First-principles data

hexagonal Zr6NiBi2 (P-62m, hexagonal)
functional: r2SCAN
magnitude of e²qQ/h at the Bi site: 49.5 MHz
highest pure quadrupole resonance frequency of bismuth: 8.26 MHz

Y3Pd2Ag (Cmmm)
functional: r2SCAN
average volume of yttrium atoms by Bader partitioning: 16.0 Å³
average volume of palladium atoms by Bader partitioning: 28.6 Å³
average volume of silver atoms by Bader partitioning: 27.9 Å³

triclinic C10H12F6FeN4O6S2 (P-1, triclinic)
functional: r²SCAN+rVV10
depth of the opposite-spin VBM below the overall VBM: 1.52 eV
E_CBM(opposite spin) − E_CBM: 2.09 eV

orthorhombic Rh2PdZn3 (Cmmm, orthorhombic)
functional: r2SCAN
C11: 300 GPa
C12: 99.2 GPa
C13: 155 GPa
C22: 300 GPa
C23: 153 GPa
C33: 241 GPa